We ran PBEsol on Pb$_{2}$TiSnO$_{6}$ (space group P4/mmm) (remark: doubtful) and found that its electron band mass is 0.71 m_e.
When CaHgGeSe$_{3}$ (space group P$\bar{6}$) is calculated with PBE, the hole effective mass m$_{h}$* harmonically averaged over directions is 0.907 m_e.